Relaxed structures from a DFT study of the reaction TiCl4 → TiCl3* + Cl* (dissociative adsorption) on bare Pd(111)

They can include metastable forms and reference structures, such as a clean host or a free molecule. Learned potentials proposed many of the starting structures, and made any amorphous part.

A slab (Cl4Pd64Ti, net moment 24.7 μB), relaxed in r2SCAN+rVV10 with the first 32 atoms held:
69
Lattice="11.0037 0 0 -5.5019 9.5295 0 0 0 22.5" pbc="T T F"
Pd 0 1.589 6
Pd 2.751 1.589 6
Pd 5.503 1.589 6
Pd 8.254 1.589 6
Pd -1.375 3.971 6
Pd 1.375 3.971 6
Pd 4.127 3.971 6
Pd 6.878 3.971 6
Pd -2.751 6.354 6
Pd 0 6.354 6
Pd 2.751 6.354 6
Pd 5.503 6.354 6
Pd -4.127 8.736 6
Pd -1.376 8.736 6
Pd 1.375 8.736 6
Pd 4.127 8.736 6
Pd 1.375 0.794 8.246
Pd 4.127 0.794 8.246
Pd 6.878 0.794 8.246
Pd 9.629 0.794 8.246
Pd 0 3.177 8.246
Pd 2.751 3.177 8.246
Pd 5.503 3.177 8.246
Pd 8.254 3.177 8.246
Pd -1.375 5.559 8.246
Pd 1.375 5.559 8.246
Pd 4.127 5.559 8.246
Pd 6.878 5.559 8.246
Pd -2.751 7.942 8.246
Pd 0 7.942 8.246
Pd 2.751 7.942 8.246
Pd 5.503 7.942 8.246
Pd -1.396 7.15 10.44
Pd 1.399 7.151 10.439
Pd 0.003 0.001 10.458
Pd 2.765 -0.001 10.487
Pd 8.246 0 10.483
Pd 1.385 2.385 10.494
Pd 4.132 2.377 10.471
Pd 6.877 2.375 10.471
Pd 9.625 2.385 10.495
Pd 0.002 4.721 10.479
Pd -2.744 4.766 10.5
Pd 2.748 4.768 10.508
Pd 5.504 4.754 10.469
Pd 4.129 7.137 10.476
Pd 6.877 7.138 10.474
Pd 0.001 9.505 10.523
Pd 0.006 6.37 12.568
Pd 0.006 1.555 12.723
Pd 2.765 1.564 12.727
Pd 5.508 1.574 12.729
Pd 8.25 1.566 12.729
Pd 4.153 3.949 12.728
Pd 6.863 3.949 12.727
Pd 5.508 6.336 12.718
Pd -4.141 8.73 12.714
Pd 4.153 8.733 12.713
Pd -1.391 3.937 12.826
Pd 1.402 3.934 12.825
Pd -2.773 6.346 12.756
Pd 2.782 6.349 12.766
Pd -1.386 8.719 12.804
Pd 1.397 8.726 12.791
Ti 0.01 5.638 14.713
Cl 1.727 7.329 15.012
Cl -1.596 7.429 15.032
Cl 1.625 4.033 15.274
Cl -1.696 4.127 15.265

A slab (Cl4Pd64Ti, net moment 24.7 μB), relaxed in r2SCAN+rVV10 with the first 32 atoms held:
69
Lattice="11.0037 0 0 -5.5019 9.5295 0 0 0 22.5" pbc="T T F"
Pd 0 1.589 6
Pd 2.751 1.589 6
Pd 5.503 1.589 6
Pd 8.254 1.589 6
Pd -1.375 3.971 6
Pd 1.375 3.971 6
Pd 4.127 3.971 6
Pd 6.878 3.971 6
Pd -2.751 6.354 6
Pd 0 6.354 6
Pd 2.751 6.354 6
Pd 5.503 6.354 6
Pd -4.127 8.736 6
Pd -1.376 8.736 6
Pd 1.375 8.736 6
Pd 4.127 8.736 6
Pd 1.375 0.794 8.246
Pd 4.127 0.794 8.246
Pd 6.878 0.794 8.246
Pd 9.629 0.794 8.246
Pd 0 3.177 8.246
Pd 2.751 3.177 8.246
Pd 5.503 3.177 8.246
Pd 8.254 3.177 8.246
Pd -1.375 5.559 8.246
Pd 1.375 5.559 8.246
Pd 4.127 5.559 8.246
Pd 6.878 5.559 8.246
Pd -2.751 7.942 8.246
Pd 0 7.942 8.246
Pd 2.751 7.942 8.246
Pd 5.503 7.942 8.246
Pd 1.367 7.154 10.449
Pd 5.507 0.002 10.47
Pd -1.369 2.383 10.468
Pd 1.374 2.375 10.468
Pd 4.131 2.385 10.485
Pd 6.881 2.385 10.468
Pd 2.759 4.742 10.454
Pd 0.009 4.772 10.488
Pd 5.488 4.761 10.525
Pd 8.253 4.759 10.47
Pd -4.119 7.133 10.486
Pd -1.353 7.127 10.514
Pd 4.16 7.151 10.474
Pd -2.746 9.519 10.465
Pd 2.76 9.524 10.474
Pd 5.493 9.518 10.506
Pd 2.736 6.361 12.603
Pd 0.011 1.588 12.729
Pd 2.756 1.559 12.721
Pd 5.513 1.583 12.723
Pd 8.258 1.604 12.716
Pd 1.363 3.928 12.721
Pd -1.365 3.964 12.721
Pd 6.911 3.955 12.73
Pd -2.721 6.349 12.729
Pd -4.095 8.737 12.726
Pd -1.366 8.739 12.727
Pd 1.367 8.766 12.72
Pd 4.133 3.934 12.816
Pd 0.033 6.355 12.839
Pd 5.535 6.35 12.816
Pd 4.139 8.775 12.801
Ti 3.482 6.168 14.741
Cl 1.072 6.094 15.095
Cl 3.359 8.505 15.147
Cl 3.537 3.87 15.222
Cl 5.79 6.29 15.242

A slab (Cl4Pd64Ti, net moment 24.7 μB), relaxed in r2SCAN+rVV10 with the first 32 atoms held:
69
Lattice="11.0037 0 0 -5.5019 9.5295 0 0 0 22.5" pbc="T T F"
Pd 0 1.589 6
Pd 2.751 1.589 6
Pd 5.503 1.589 6
Pd 8.254 1.589 6
Pd -1.375 3.971 6
Pd 1.375 3.971 6
Pd 4.127 3.971 6
Pd 6.878 3.971 6
Pd -2.751 6.354 6
Pd 0 6.354 6
Pd 2.751 6.354 6
Pd 5.503 6.354 6
Pd -4.127 8.736 6
Pd -1.376 8.736 6
Pd 1.375 8.736 6
Pd 4.127 8.736 6
Pd 1.375 0.794 8.246
Pd 4.127 0.794 8.246
Pd 6.878 0.794 8.246
Pd 9.629 0.794 8.246
Pd 0 3.177 8.246
Pd 2.751 3.177 8.246
Pd 5.503 3.177 8.246
Pd 8.254 3.177 8.246
Pd -1.375 5.559 8.246
Pd 1.375 5.559 8.246
Pd 4.127 5.559 8.246
Pd 6.878 5.559 8.246
Pd -2.751 7.942 8.246
Pd 0 7.942 8.246
Pd 2.751 7.942 8.246
Pd 5.503 7.942 8.246
Pd 1.371 7.156 10.449
Pd 5.509 0.005 10.467
Pd -1.366 2.386 10.469
Pd 1.377 2.377 10.467
Pd 4.134 2.39 10.487
Pd 6.884 2.387 10.469
Pd 2.762 4.746 10.454
Pd -2.748 4.762 10.469
Pd 0.013 4.776 10.492
Pd 5.491 4.766 10.523
Pd -4.115 7.137 10.483
Pd -1.35 7.129 10.512
Pd 4.16 7.157 10.478
Pd -2.743 9.521 10.464
Pd 2.763 9.528 10.475
Pd 5.498 9.521 10.506
Pd 2.742 6.358 12.608
Pd 0.017 1.597 12.73
Pd 2.761 1.562 12.719
Pd 5.517 1.585 12.723
Pd 8.263 1.612 12.717
Pd 1.373 3.932 12.719
Pd -1.358 3.971 12.723
Pd 6.913 3.959 12.728
Pd -2.712 6.352 12.727
Pd -4.088 8.742 12.725
Pd -1.361 8.742 12.725
Pd 1.372 8.772 12.713
Pd 4.136 3.934 12.813
Pd 0.046 6.361 12.845
Pd 5.541 6.355 12.812
Pd 4.145 8.781 12.81
Ti 3.519 6.309 14.746
Cl 1.104 6.24 15.099
Cl 3.558 4.01 15.228
Cl 5.84 6.394 15.226
Cl 3.42 8.627 15.182

A slab (Cl4Pd64Ti, net moment 24.7 μB), relaxed in r2SCAN+rVV10 with the first 32 atoms held:
69
Lattice="11.0037 0 0 -5.5019 9.5295 0 0 0 22.5" pbc="T T F"
Pd 0 1.588 6
Pd 2.751 1.588 6
Pd 5.502 1.588 6
Pd 8.254 1.588 6
Pd -1.376 3.971 6
Pd 1.376 3.971 6
Pd 4.127 3.971 6
Pd 6.878 3.971 6
Pd -2.751 6.354 6
Pd 0 6.354 6
Pd 2.751 6.354 6
Pd 5.502 6.354 6
Pd -4.127 8.736 6
Pd -1.376 8.736 6
Pd 1.376 8.736 6
Pd 4.127 8.736 6
Pd 1.376 0.794 8.246
Pd 4.127 0.794 8.246
Pd 6.878 0.794 8.246
Pd 9.629 0.794 8.246
Pd 0 3.177 8.246
Pd 2.751 3.177 8.246
Pd 5.502 3.177 8.246
Pd 8.254 3.177 8.246
Pd -1.376 5.56 8.246
Pd 1.376 5.56 8.246
Pd 4.127 5.56 8.246
Pd 6.878 5.56 8.246
Pd -2.751 7.942 8.246
Pd 0 7.942 8.246
Pd 2.751 7.942 8.246
Pd 5.502 7.942 8.246
Pd 4.137 7.16 10.447
Pd -0.001 0.008 10.468
Pd 8.245 0.001 10.477
Pd -1.376 2.388 10.47
Pd 1.374 2.391 10.485
Pd 4.13 2.38 10.467
Pd 6.874 2.389 10.467
Pd 2.745 4.748 10.454
Pd -2.749 4.765 10.469
Pd 0.015 4.767 10.521
Pd 5.494 4.778 10.491
Pd -1.382 7.138 10.483
Pd 6.855 7.132 10.516
Pd 1.345 7.159 10.479
Pd -2.753 9.524 10.464
Pd 0.011 9.523 10.506
Pd 2.777 6.369 12.606
Pd -0.005 1.593 12.725
Pd 2.75 1.568 12.718
Pd 5.494 1.6 12.726
Pd 8.251 1.617 12.719
Pd 4.142 3.937 12.721
Pd -1.402 3.964 12.73
Pd 6.872 3.976 12.721
Pd -2.777 6.358 12.73
Pd -4.131 8.748 12.728
Pd -1.403 8.746 12.723
Pd 4.141 8.778 12.715
Pd 1.376 3.945 12.814
Pd -0.026 6.361 12.812
Pd 5.47 6.367 12.845
Pd 1.369 8.787 12.811
Ti 2.016 6.259 14.744
Cl 4.43 6.22 15.103
Cl 2.004 3.958 15.219
Cl -0.302 6.324 15.23
Cl 2.095 8.583 15.177

A slab (Cl4Pd64Ti, net moment 24.2 μB), relaxed in r2SCAN+rVV10 with the first 32 atoms held:
69
Lattice="11.0037 0 0 -5.5019 9.5295 0 0 0 22.5" pbc="T T F"
Pd 0 1.589 6
Pd 2.751 1.589 6
Pd 5.503 1.589 6
Pd 8.254 1.589 6
Pd -1.375 3.971 6
Pd 1.375 3.971 6
Pd 4.127 3.971 6
Pd 6.878 3.971 6
Pd -2.751 6.354 6
Pd 0 6.354 6
Pd 2.751 6.354 6
Pd 5.503 6.354 6
Pd -4.127 8.736 6
Pd -1.376 8.736 6
Pd 1.375 8.736 6
Pd 4.127 8.736 6
Pd 1.375 0.794 8.246
Pd 4.127 0.794 8.246
Pd 6.878 0.794 8.246
Pd 9.629 0.794 8.246
Pd 0 3.177 8.246
Pd 2.751 3.177 8.246
Pd 5.503 3.177 8.246
Pd 8.254 3.177 8.246
Pd -1.375 5.559 8.246
Pd 1.375 5.559 8.246
Pd 4.127 5.559 8.246
Pd 6.878 5.559 8.246
Pd -2.751 7.942 8.246
Pd 0 7.942 8.246
Pd 2.751 7.942 8.246
Pd 5.503 7.942 8.246
Pd 2.751 0.019 10.497
Pd -1.374 2.379 10.469
Pd 1.375 2.383 10.473
Pd 4.127 2.382 10.473
Pd 6.877 2.378 10.469
Pd 0.013 4.757 10.5
Pd 2.751 4.765 10.471
Pd 5.488 4.757 10.499
Pd 8.253 4.759 10.468
Pd -4.125 7.148 10.464
Pd -1.376 7.148 10.464
Pd 1.374 7.155 10.484
Pd 4.129 7.154 10.482
Pd 0.007 9.527 10.477
Pd 2.751 9.508 10.512
Pd 5.497 9.527 10.479
Pd 2.751 1.522 12.748
Pd -0.004 1.594 12.72
Pd 5.508 1.592 12.714
Pd 8.255 1.625 12.728
Pd -1.396 3.977 12.742
Pd 1.315 4.003 12.75
Pd 4.189 4.003 12.747
Pd 6.9 3.977 12.741
Pd -2.75 6.341 12.72
Pd -0.027 6.355 12.725
Pd 2.752 6.354 12.704
Pd 5.531 6.355 12.726
Pd -4.113 8.71 12.727
Pd -1.388 8.708 12.724
Pd 1.351 8.727 12.808
Pd 4.156 8.728 12.802
Cl 2.759 3.173 14.542
Ti 8.267 0.486 14.764
Cl 0.913 8.82 15.31
Cl 4.585 8.769 15.308
Cl 8.311 2.305 16.017

A slab (Cl4Pd64Ti, net moment 23.9 μB), relaxed in r2SCAN+rVV10 with the first 32 atoms held:
69
Lattice="11.0037 0 0 -5.5019 9.5295 0 0 0 22.5" pbc="T T F"
Pd 0 1.589 6
Pd 2.751 1.589 6
Pd 5.503 1.589 6
Pd 8.254 1.589 6
Pd -1.375 3.971 6
Pd 1.375 3.971 6
Pd 4.127 3.971 6
Pd 6.878 3.971 6
Pd -2.751 6.354 6
Pd 0 6.354 6
Pd 2.751 6.354 6
Pd 5.503 6.354 6
Pd -4.127 8.736 6
Pd -1.376 8.736 6
Pd 1.375 8.736 6
Pd 4.127 8.736 6
Pd 1.375 0.794 8.246
Pd 4.127 0.794 8.246
Pd 6.878 0.794 8.246
Pd 9.629 0.794 8.246
Pd 0 3.177 8.246
Pd 2.751 3.177 8.246
Pd 5.503 3.177 8.246
Pd 8.254 3.177 8.246
Pd -1.375 5.559 8.246
Pd 1.375 5.559 8.246
Pd 4.127 5.559 8.246
Pd 6.878 5.559 8.246
Pd -2.751 7.942 8.246
Pd 0 7.942 8.246
Pd 2.751 7.942 8.246
Pd 5.503 7.942 8.246
Pd 0.001 4.764 10.444
Pd 0.002 0.008 10.507
Pd -1.367 2.373 10.471
Pd 1.37 2.373 10.473
Pd 4.124 2.384 10.463
Pd 6.883 2.384 10.464
Pd -2.754 4.775 10.472
Pd 2.757 4.775 10.473
Pd 5.504 4.784 10.499
Pd -4.117 7.142 10.507
Pd -1.385 7.145 10.472
Pd 1.389 7.145 10.471
Pd 4.122 7.143 10.506
Pd -2.766 9.519 10.499
Pd 0.002 9.524 10.464
Pd 2.769 9.519 10.5
Pd 2.777 1.603 12.725
Pd 5.505 1.587 12.718
Pd 8.234 1.602 12.723
Pd 4.127 3.942 12.725
Pd 6.882 3.941 12.724
Pd -1.382 3.961 12.704
Pd 1.388 3.964 12.705
Pd 0.005 6.363 12.705
Pd -1.346 8.746 12.725
Pd 1.355 8.745 12.724
Pd 0.003 1.612 12.812
Pd -2.724 6.338 12.811
Pd 2.734 6.34 12.81
Pd 5.506 6.279 12.757
Pd -4.059 8.77 12.758
Pd 4.069 8.769 12.761
Cl 5.51 7.937 14.546
Ti 0.01 4.777 14.65
Cl 0.003 2.573 15.286
Cl -1.904 5.865 15.287
Cl 1.913 5.865 15.307

A slab (Cl4Pd64Ti, net moment 24.1 μB), relaxed in r2SCAN+rVV10 with the first 32 atoms held:
69
Lattice="11.0037 0 0 -5.5019 9.5295 0 0 0 22.5" pbc="T T F"
Pd 0 1.589 6
Pd 2.751 1.589 6
Pd 5.503 1.589 6
Pd 8.254 1.589 6
Pd -1.375 3.971 6
Pd 1.375 3.971 6
Pd 4.127 3.971 6
Pd 6.878 3.971 6
Pd -2.751 6.354 6
Pd 0 6.354 6
Pd 2.751 6.354 6
Pd 5.503 6.354 6
Pd -4.127 8.736 6
Pd -1.376 8.736 6
Pd 1.375 8.736 6
Pd 4.127 8.736 6
Pd 1.375 0.794 8.246
Pd 4.127 0.794 8.246
Pd 6.878 0.794 8.246
Pd 9.629 0.794 8.246
Pd 0 3.177 8.246
Pd 2.751 3.177 8.246
Pd 5.503 3.177 8.246
Pd 8.254 3.177 8.246
Pd -1.375 5.559 8.246
Pd 1.375 5.559 8.246
Pd 4.127 5.559 8.246
Pd 6.878 5.559 8.246
Pd -2.751 7.942 8.246
Pd 0 7.942 8.246
Pd 2.751 7.942 8.246
Pd 5.503 7.942 8.246
Pd 2.754 0.014 10.496
Pd -1.373 2.38 10.467
Pd 1.381 2.382 10.471
Pd 4.13 2.382 10.48
Pd 6.879 2.374 10.474
Pd -2.749 4.76 10.463
Pd 0.018 4.755 10.505
Pd 2.756 4.774 10.501
Pd 5.489 4.751 10.5
Pd -4.123 7.142 10.463
Pd -1.367 7.142 10.476
Pd 1.372 7.125 10.507
Pd 4.123 7.141 10.478
Pd -0.004 9.524 10.468
Pd 2.756 9.523 10.467
Pd 5.504 9.522 10.467
Pd 2.759 1.505 12.745
Pd -0.014 1.563 12.715
Pd 5.529 1.575 12.742
Pd 8.265 1.582 12.733
Pd -1.399 3.944 12.72
Pd 1.328 3.972 12.74
Pd 6.908 3.96 12.725
Pd -2.766 6.343 12.722
Pd 5.536 6.364 12.722
Pd -4.125 8.708 12.724
Pd -1.368 8.715 12.739
Pd 4.149 8.747 12.725
Pd 1.388 8.775 12.716
Pd 4.204 3.987 12.755
Pd -0.028 6.35 12.796
Pd 2.787 6.368 12.815
Cl 2.77 3.136 14.543
Ti 1.101 7.722 14.761
Cl -0.455 6.127 15.271
Cl 3.122 6.91 15.352
Cl 6.053 0.003 15.907

A slab (Cl4Pd64Ti, net moment 24 μB), relaxed in r2SCAN+rVV10 with the first 32 atoms held:
69
Lattice="11.0037 0 0 -5.5019 9.5295 0 0 0 22.5" pbc="T T F"
Pd 0 1.588 6
Pd 2.751 1.588 6
Pd 5.502 1.588 6
Pd 8.254 1.588 6
Pd -1.376 3.971 6
Pd 1.376 3.971 6
Pd 4.127 3.971 6
Pd 6.878 3.971 6
Pd -2.751 6.354 6
Pd 0 6.354 6
Pd 2.751 6.354 6
Pd 5.502 6.354 6
Pd -4.127 8.736 6
Pd -1.376 8.736 6
Pd 1.376 8.736 6
Pd 4.127 8.736 6
Pd 1.376 0.794 8.246
Pd 4.127 0.794 8.246
Pd 6.878 0.794 8.246
Pd 9.629 0.794 8.246
Pd 0 3.177 8.246
Pd 2.751 3.177 8.246
Pd 5.502 3.177 8.246
Pd 8.254 3.177 8.246
Pd -1.376 5.56 8.246
Pd 1.376 5.56 8.246
Pd 4.127 5.56 8.246
Pd 6.878 5.56 8.246
Pd -2.751 7.942 8.246
Pd 0 7.942 8.246
Pd 2.751 7.942 8.246
Pd 5.502 7.942 8.246
Pd 0.002 0 10.467
Pd 2.748 0.014 10.492
Pd 8.259 0.012 10.495
Pd 1.386 2.39 10.525
Pd 4.122 2.377 10.46
Pd 6.886 2.377 10.459
Pd 9.621 2.372 10.496
Pd -2.742 4.77 10.459
Pd 0.002 4.759 10.471
Pd 2.743 4.77 10.467
Pd 5.505 4.772 10.461
Pd -1.365 7.141 10.494
Pd 1.382 7.148 10.471
Pd 4.126 7.135 10.525
Pd 6.865 7.145 10.492
Pd 0 9.519 10.458
Pd -0.004 1.564 12.732
Pd 5.51 1.581 12.703
Pd 1.375 3.908 12.745
Pd -1.389 3.964 12.717
Pd 4.147 3.96 12.699
Pd 6.889 3.967 12.706
Pd -2.764 6.355 12.725
Pd -0.057 6.387 12.742
Pd 2.806 6.387 12.745
Pd -4.124 8.736 12.731
Pd -1.385 8.746 12.725
Pd 1.373 8.752 12.716
Pd 4.146 8.754 12.732
Pd 2.766 1.565 12.833
Pd 8.254 1.587 12.829
Pd 5.532 6.356 12.832
Cl 1.365 5.568 14.546
Ti 5.534 3.194 14.673
Cl 3.624 2.077 15.275
Cl 7.424 2.068 15.302
Cl 5.526 5.394 15.301
